Crystal	Symmetry	Case	Theory	Result
NiV3Ta2	R-3m	neutral Vac_Ni, 24 atoms/cell	DFT-HSE06	D(E) averaged from about 0.4 eV below to about 0.4 eV above E_F 0.831 states/eV per atom
Ca3Pd2Au7	C2/m	(100) surface, 13.5 Å film	r2SCAN+SOC	electron work function 3.9 eV